the In0.5625Al0.0625Ga0.375As/Al0.3125Ga0.6875As0.9375Sb0.0625 interface on a (001) InP substrate was studied in HSE06+SOC, where its E_c(Al0.3125Ga0.6875As0.9375Sb0.0625) - E_c(In0.5625Al0.0625Ga0.375As) equals 0.447 eV, its E_v(In0.5625Al0.0625Ga0.375As) - E_v(Al0.3125Ga0.6875As0.9375Sb0.0625) equals -0.0959 eV, its theoretical band gap of In0.5625Al0.0625Ga0.375As equals 0.691 eV and its theoretical band gap of Al0.3125Ga0.6875As0.9375Sb0.0625 equals 1.04 eV.

Within r2SCAN+rVV10, a KBr(100)/Ca4As2O(001) junction is found to have an interfacial work of separation of 0.710 J/m2, a shortest interatomic distance across the interface of 2.98 Å and an interfacial dipole of -0.673 eV.